Calculated properties

| crystal | system | method | remark | log10(net TOF / s⁻¹) at 150 °C, without competing reactions | log10(net TOF / s⁻¹) at 250 °C, without competing reactions | log10(net TOF / s⁻¹) at 350 °C, without competing reactions |
|---|---|---|---|---|---|---|
| amorphous HfO2 surface bearing 6.7 OH groups per nm² | reaction O-[C3H9Si]* + ZnEt2 → O-ZnEt* + [C3H9Si]Et (ZnEt2 = diethylzinc) at a full inhibitor layer of (dimethylamino)trimethylsilane (bound by SiMe3(NMe2) + H* → SiC3H9* + C2H7N; 2.5 per nm²), in-plane cell area 1.19 nm², pressure of the gas 10 Pa | transition-state theory on rev-vdW-DF2//r2SCAN+rVV10 | not checked against measurements; one patch of a glass that a learned potential made; with estimated vibrations | -24.3 | -20.0 | -17.1 |